DFT results

* Si-F cleavage reaction between the OH⁻ anion and halogen-etched silicon in aqueous media (cluster model: SiH2(SiH3)-F), 3 further explicit waters, etchant at 1 mol/L, associative path: DLPNO-CCSD(T)/CBS//B3LYP-D4 plus ωB97M-V/SMD solvation (remark: this method missed its lab check; rough, as its top isn't a saddle) Δ‡G at 25 °C (greatest increase from the reactants or any preceding local minimum) 35.8 kJ mol⁻¹, log10 of the reaction rate per bond in 1/s from the Eyring equation at 25 °C with 1 M etchant 6.5
* a-Si:H with 10 at.% H (H12Si108 model), reaction Si-Si + H2 → Si-H + H-Si of one molecule with one Si-Si bond, at one 2.37 Å bond picked for a low transition state, with the attacked Si bonded to 4 Si, and the leaving Si to 4 Si at angles of 84°, 121° and 131° to the bond: rev-vdW-DF2 on r2SCAN+rVV10 geometries (remark: barely checked against measurements; a learned potential made the glass; other bonds change too; some cells of the glass have a lower form; probably about 0.2 eV too low, to judge by coupled cluster on molecules; the highest of 2 saddles; a higher saddle may lie on the way) relative TS energy ΔETS (w.r.t. the gas-phase reactant and guest-free glass) 1.11 eV
* c-boron arsenide, Hf substitutional on B: HSE06 shortest Hf–As separation, defect charge +1 2.39 angstrom, displacement of Hf from the lattice site in charge state +1 1.06 angstrom, shortest Hf–B separation, defect charge 0 2.26 angstrom, displacement of Hf from the lattice site in charge state 0 1.82 angstrom, shortest Hf–B separation, defect charge -1 2.19 angstrom, displacement of Hf from the lattice site in charge state -1 1.95 angstrom
* B1 magnesium oxide, interstitial Al atom, charge +3: HSE06 d(Al–O) for the 4 closest O atoms 1.72 angstrom, Al–O stretching force constant for the 4 nearest O neighbors 19.7 eV/Å², d(Al–Mg) for the 4 closest Mg atoms 2.31 angstrom, Al–Mg stretching force constant for the 4 nearest Mg neighbors 10.0 eV/Å²